crystal, symmetry, system, theory, result
Sb2SeTe2, C2/m, +1.5% biaxial strain in the (001) plane, PBEsol, strain energy 2.142 meV atom⁻¹; average in-plane stress (σxx + σyy)/2 (tensile > 0) 0.786 GPa
AgBiCl4, -, "free-standing 2D crystal, uniaxial strain of +1% parallel to the shortest primitive vector", PBE, strain energy 0.436 meV atom⁻¹; 2D uniaxial stress σ (positive in tension) 0.249 N/m
BiO2, P42/mnm, +3.6% uniaxial strain along [001], PET-OMat-S (machine-learned potential), strain energy 9.283 meV atom⁻¹; applied uniaxial stress (σ > 0 for tension) 5.187 GPa
AlInN2, Cm, under uniaxial strain of -2.25% in the [010] direction, PET-OMat-S (machine-learned potential), strain energy 4.684 meV atom⁻¹; applied uniaxial stress (σ > 0 for tension) -5.126 GPa